SiTaZr (I4/mmm) | DFT-r2SCAN | calculated band gap with SOC: 0.00 eV
HfNTe (Pmmn) | r2SCAN+rVV10 | calculated band gap with SOC: 0.00 eV